With r2SCAN+U, we obtain for Ba2 Ca1 Cr2 F14 (P2/c) a volume of 15.0 Å^3/atom.